First-principles data

Q: What does r2SCAN+rVV10 give for palladium diselenide (space group P63/mmc)?
A: The formation energy is -0.04 eV/atom.

Task: estimate the DFT-PBEsol result for Zn5STe4 (space group R-3m).
Answer: formation energy -0.20 eV/atom

Task: estimate the MACE-MPA-0 (machine-learned potential) result for Hf3Sn (space group Pm-3m).
Answer: formation energy -0.25 eV/atom

Q: What does DFT (LDA) give for Ru4Ni5 (space group I4/mmm) (remark: doubtful: it includes the strain energy of another functional's geometry)?
A: The formation energy is 0.14 eV/atom.

Q: What does SevenNet-0+D3(BJ) (machine-learned potential) give for BeMg2SeTe2 (space group Imm2)?
A: The formation energy is -0.73 eV/atom.

Q: What does DFT-PBEsol give for Hg3CdS2Se2 (space group Cmm2)?
A: The formation energy is -0.31 eV/atom.

Task: estimate the MS-B86bl result for TaCoNi2 (space group I4/mmm) (remark: doubtful: it includes the strain energy of another functional's geometry).
Answer: formation energy -0.26 eV/atom

Task: estimate the DFT-r2SCAN result for TaWTi3C5 (space group R3m).
Answer: formation energy -0.81 eV/atom

Q: What does MS1 give for Ag2MnI6 (space group Fm-3m)?
A: The formation energy is -0.01 eV/atom.

Q: What does WC give for Pb2Cd2SnSe5 (space group R3m) (R3m order with 12% unlike pairs) (remark: doubtful: it includes the strain energy of another functional's geometry)?
A: The formation energy is -0.54 eV/atom.

Q: What does DFT-r2SCAN give for Cs2MoF5 (space group P4/mmm)?
A: The formation energy is -2.89 eV/atom.

Task: estimate the MS2 result for BaGeBr6 (space group Fm-3m) (remark: doubtful: it includes the strain energy of another functional's geometry).
Answer: formation energy -1.08 eV/atom

Task: estimate the PET-OMat-S (machine-learned potential) result for CrMoP2 (space group P-6m2) (P-6m2 order with 19% unlike pairs).
Answer: formation energy -0.55 eV/atom

Task: estimate the DFT-r2SCAN result for RbSbTe2 (space group R3m).
Answer: formation energy -0.60 eV/atom

Q: What does DFT-r2SCAN give for Pb5Se4Te (space group Immm)?
A: The formation energy is -0.64 eV/atom.

Q: What does DFT (LDA) give for ZnRhSi2 (space group P4/nmm) (remark: doubtful: it includes the strain energy of another functional's geometry)?
A: The formation energy is -0.33 eV/atom.

Task: estimate the DFT-PBEsol result for HfTa3Si2Ge2 (space group Pm).
Answer: formation energy -0.42 eV/atom

Q: What does r2SCAN+rVV10 give for CaMn2NbO6 (space group P1)?
A: The formation energy is -2.68 eV/atom.

Task: estimate the DFT-r2SCAN result for AgZnTaO4 (space group I-4).
Answer: formation energy -1.94 eV/atom

Task: estimate the DFT-r2SCAN result for SrHg2Ga2 (space group P4/nmm).
Answer: formation energy -0.37 eV/atom

Q: What does DFT-r2SCAN give for LiAl2IO6 (space group R3)?
A: The formation energy is -2.10 eV/atom.

Q: What does DFT-r2SCAN give for Cs4Au2AsSb (space group Amm2)?
A: The formation energy is -0.63 eV/atom.

Q: What does TM give for Pt6SiSb (space group P4/mmm)?
A: The formation energy is -0.27 eV/atom.

Task: estimate the SevenNet-l3i5+D3(BJ) (machine-learned potential) result for CsGaSe2 (space group C2/c).
Answer: formation energy -0.99 eV/atom

Q: What does DFT (LDA) give for lithium hexafluorostannate (space group P312) (remark: doubtful: it includes the strain energy of another functional's geometry)?
A: The formation energy is -2.91 eV/atom.

Task: estimate the SevenNet-l3i5 (machine-learned potential) result for TiTa2SiC4 (space group R3m).
Answer: formation energy -0.35 eV/atom

Q: What does MS1 give for TaPdNi2 (space group P4/mmm) (remark: doubtful: it includes the strain energy of another functional's geometry)?
A: The formation energy is -0.22 eV/atom.

Q: What does revTPSS give for Sr3HfZrO7 (space group I4mm) (remark: doubtful: it includes the strain energy of another functional's geometry)?
A: The formation energy is -3.26 eV/atom.

Task: estimate the DFT-PBEsol result for Cd4SnSe2Te3 (space group R-3m).
Answer: formation energy -0.34 eV/atom

Q: What does BEEF-vdW give for Bi2STe2 (space group P2/m)?
A: The formation energy is -0.27 eV/atom.

Q: What does DFT-PBEsol give for AgTl5 (space group P4/mmm)?
A: The formation energy is 0.06 eV/atom.

Task: estimate the DFT-r2SCAN result for Ba3Sn2GeF18 (space group R32).
Answer: formation energy -3.32 eV/atom